At the hybrid DFT (HSE06) level, CaNiF6 (R-3) shows a calculated electronic band gap of 4.3 eV.

According to revPBE0, InAlN2 (I-42d) (-1.5% uniaxial strain along [001], other dimensions held) has a calculated electronic band gap of 3.3 eV. Experimentally, Al0.5In0.5N (alloy, wurtzite, P63mc) has an optical gap of 2.56 eV (film, sputtered on sapphire, degenerate n-type 10^20-10^21 cm-3, Burstein-Moss shifted).

According to HISS, Hf2 S1 Se5 Zr1 (P3m1) (same cell size and shape as ZrPt$_{2}$SSe$_{5}$) has a calculated electronic band gap of 0.6 eV.

According to hybrid DFT (HSE06), NaIrSe2 (R-3m) has a calculated electronic band gap of 1.8 eV.